When the etch step (*Ge)2GeBr2 + HBr(g) → (*Ge)GeBr3 + *GeH (HBr breaking the Ge-Ge back bond; once the site has reacted with 1 HBr) on (2×1) Ge(100) with one bromine atom chemisorbed on each atom of the surface dimers (simulation cell of 1.28 nm²) is calculated with rev-vdW-DF2//r2SCAN+rVV10 (remark: not checked against measurements; includes the strain of a crowded layer), the reactant adsorption energy (negative if bound) is -0.23 eV and the reaction energy ΔEr (product relative to isolated reactants) is -0.12 eV.
When the reaction O-W(NtBu)2(NMe2)* + H2O2 → O-W(NtBu)2(OOH)* + HNMe2 (co-reactant's ligand exchange; following O-H* + W(NtBu)2(NMe2)2 → O-W(NtBu)2(NMe2)* + HNMe2; the grafted W is bonded to one O of the surface) on α-cristobalite SiO2(101) with 4.9 single silanols per nm² (1.63 nm² cell) is calculated with rev-vdW-DF2//r2SCAN+rVV10 (remark: not checked against measurements), the reactant adsorption energy (negative if bound) is -0.73 eV, the E_rxn (non-interacting reactants to non-interacting products) is 0.00 eV, the E_rxn at the preferred site among those considered (non-interacting reactants to non-interacting products) is -0.17 eV, the reaction energy from isolated reactants to adsorbed products (before desorption) is -0.96 eV and the E_des of the gas-phase product is 0.96 eV.
We ran r2SCAN+rVV10 on the reaction O-Ti(NMe2)3* + O3 → O-Ti(NMe2)2(NMeCH2-OOOH)* (oxidant's insertion; following O-H* + Ti(NMe2)4 → O-Ti(NMe2)3* + HNMe2; the grafted Ti is bonded to one O of the surface) on hydroxylated anatase TiO₂(001), OH_t density = 4.7 nm⁻² (t = terminal) (A = 1.28 nm² per surface cell) (remark: not checked against measurements; an electron probably moves on adsorption; the starting surface has a lower form; the surface has already gained unpaired spins) and found that its adsorption energy before reaction (negative if bound) is -1.34 eV.
When the reaction H2(g) + Cl* → H* + HCl(g) (exchange with a surface group; the molecule's H atom bonds to the surface group's Cl atom, and the rest of the molecule stays on the surface) at a surface Ga atom on otherwise bare GaAs(001)-c(4×4)α surface (neighbouring As with an attached H, centre dimer of its block, surface cell of 1.28 nm²) is calculated with rev-vdW-DF2//r2SCAN+rVV10 (remark: not checked against measurements), the adsorption energy before reaction (negative if bound) is -0.07 eV, the reaction energy with both reactants and products at infinite separation is 1.02 eV, the reaction energy from separated reactants to adsorbed products, before desorption is 0.89 eV and the desorption energy of the gas-phase product is 0.14 eV.
We ran r2SCAN+rVV10 on the etch step HF(g) → F (on 1 Y) + H (on 1 O) (HF splitting its H-F bond, starting over Y and O) on fluorinated bixbyite Y2O3(111), with 9.3 F per nm² (1.94 nm² cell) (remark: not checked against measurements; the surface has many forms, and lower ones may exist) and found that its adsorption energy before reaction (negative if bound) is -0.77 eV and its ΔE from the separated reactants to the product is -1.63 eV.
When the ligand transfer O* + SF4 → O-SF3* + F*, which hands F to a top Ni atom (originally bonded to 5 O) on clean NiO(100) surface (surface area of 1.38 nm² per cell) is calculated with ωB97M-V//r2SCAN+rVV10 (remark: not checked against measurements), the adsorption energy before reaction (negative if bound) is -0.88 eV and the ΔE from the separated reactants to the product is -0.56 eV.
We ran r2SCAN+rVV10 on the reaction B-N-H* + BCl3 → B-N-BCl2* + HCl (next cycle's ligand exchange; following N-H* + BCl3 → N-BCl2* + HCl and then N-BCl2* + NH3 → N-BCl(NH2)* + HCl and then N-BCl(NH2)* + NH3 → N-B(NH2)2* + HCl; the grafted B is bonded to one NH of the surface) on β-Si₃N₄(0001) with NH₂ at 6.0 × 10¹⁴ cm⁻² and NH at 6.0 × 10¹⁴ cm⁻² (in-plane supercell area of 1.50 nm²) (remark: not checked against measurements) and found that its reactant adsorption energy (negative if bound) is -1.58 eV, its E_rxn (non-interacting reactants to non-interacting products) is -0.68 eV, its reaction energy from isolated reactants to adsorbed products (before desorption) is -1.53 eV and its E_des of the gas-phase product is 0.85 eV.
We ran HSE06-D3(BJ)//r2SCAN+rVV10 on the etch step CF3I(g) → CF3 (on 1 O) + I (on 1 Al), with the surface's O-Al and O-Al formed, and O-Al parted (CF3I breaking its C-I bond) on bare a-Al₂O₃ (simulation cell of 1.11 nm²) (remark: not checked against measurements; one patch of a glass that a learned potential made) and found that its reactant adsorption energy (negative if bound) is -0.60 eV and its reaction energy ΔEr (product relative to isolated reactants) is -1.94 eV.
We ran HSE06-D3(BJ)//r2SCAN+rVV10 on the etch step *Ga + *OH + HF(g) → *Ga-F + H2O(g) (HF turning OH into H2O; once the site has reacted with 1 HF) on bare (010) surface of β-Ga₂O₃ (simulation cell of 1.37 nm²) (remark: not checked against measurements; the surface is metastable, as it has a lower form) and found that its reactant adsorption energy (negative if bound) is -0.27 eV, its E_rxn (non-interacting products minus non-interacting reactants) is 0.47 eV and its reaction energy from separated reactants to adsorbed products is -1.21 eV.
We ran ωB97M-V//r2SCAN+rVV10 on the etch step *ZnBr + HBr(g) → *ZnBr-Br + H (on 1 S), where Br is shared with Zn (HBr splitting its H-Br bond; once the site has reacted with 1 HBr) on bare zinc-blende ZnS(110) (1.22 nm² cell) (remark: not checked against measurements) and found that its adsorption energy before reaction (negative if bound) is -0.71 eV and its ΔE from the separated reactants to the product is -0.66 eV.
When the ligand transfer F* + B(CH3)3 → CH3* + BF(CH3)2, which hands CH3 to a top Zr atom (originally bonded to 5 F and 3 O) on fluorinated m-ZrO₂(1̄11) with 18.0 F/nm² (surface area of 1.33 nm² per cell) is calculated with RPBE//r2SCAN+rVV10 (remark: not checked against measurements; the starting site has a lower form; the surface is metastable, as it has a lower form), the adsorption energy before reaction (negative if bound) is 0.28 eV, the energy of the separated products relative to the separated reactants is 0.86 eV, the reaction energy from the separated reactants to the adsorbed products, before desorption is 1.61 eV and the desorption energy of the volatile product is -0.75 eV.
We ran rev-vdW-DF2//r2SCAN+rVV10 on the reaction Si2H6(g) → SiH3* + SiH3* (dissociative adsorption) at the two atoms of one dimer (bare As and bare As) on c(4×4)β reconstruction of clean AlAs(001) (dimer in the middle of its block, 1.28 nm² surface cell) (remark: not checked against measurements) and found that its reactant adsorption energy (negative if bound) is -0.34 eV.
We ran rev-vdW-DF2//r2SCAN+rVV10 on the ligand transfer F* + Zn(C2H5)2 → C2H5* + ZnF(C2H5), which hands C2H5 to a top Li atom (originally bonded to 5 F) on (100) LiF surface (surface area of 1.18 nm² per cell) (remark: not checked against measurements) and found that its adsorption energy before reaction (negative if bound) is -0.33 eV and its energy of the separated products relative to the separated reactants is 2.52 eV.
When the ligand transfer F* + TaCl5 → Cl* + TaFCl4, which hands Cl to a top Zn atom (originally bonded to 4 F and 1 O) on fluorine-passivated wurtzite ZnO(101̄0) with 11.9 fluorine atoms per nm² (surface area of 1.34 nm² per cell) is calculated with RPBE//r2SCAN+rVV10 (remark: not checked against measurements; the surface is metastable, as it has a lower form), the adsorption energy before reaction (negative if bound) is 0.04 eV, the energy of the separated products relative to the separated reactants is -0.72 eV, the reaction energy from the separated reactants to the adsorbed products, before desorption is -0.17 eV and the desorption energy of the volatile product is -0.55 eV.
We ran RPBE//r2SCAN+rVV10 on the reaction Ga(C2H5)3(g) → Ga(C2H5)2* + C2H5* (dissociative adsorption) at neighbouring atoms of two dimers in one row (bare Si and bare Si) on otherwise H-passivated Si(001)-2×1 surface (A = 2.36 nm² per surface cell) (remark: not checked against measurements) and found that its adsorption energy before reaction (negative if bound) is 0.03 eV and its ΔE_rxn from the separated reactants to the product is -2.13 eV.
When the reaction O-H* + HfCp(NMe2)3 → O-Hf(C5H5)(NMe2)2* + HNMe2 (first ligand exchange) on a-HfO₂ slab with a surface OH concentration of 6.7 per nm² (in-plane supercell area of 1.19 nm²) is calculated with HSE06-D3(BJ)//r2SCAN+rVV10 (remark: not checked against measurements; includes a rearrangement of the surface; one patch of a glass that a learned potential made), the reactant adsorption energy (negative if bound) is -1.59 eV.